Simulation summary

Within HSE06+D3(BJ), an O vacancy near the interface of amorphous Al2O3 on one-layer WSe2 (5.5 Å from interface 2 in a-Al2O3, coordinated by 3 Al) (remark: one site in one model; a metastable level; this method missed its lab check) is found to have a transition level above valence band of monolayer WSe2 (+1/0) of 0.80 eV, a transition level below conduction band of monolayer WSe2 (+1/0) of 0.95 eV, a transition level above valence band of amorphous Al2O3 (+1/0) of 3.11 eV and a transition level below conduction band of amorphous Al2O3 (+1/0) of 2.33 eV.